{"formula": "LiCuIn2Te4", "sg": "I-4, tetragonal", "xc": "r2SCAN meta-GGA", "mean atomic volume [Å^3/atom]": 32}